## tetragonal NbTi₂La₂RbO₁₀ [P4mm, no. 99]
DFT-HSE06 results
theoretical band gap: 3.33 eV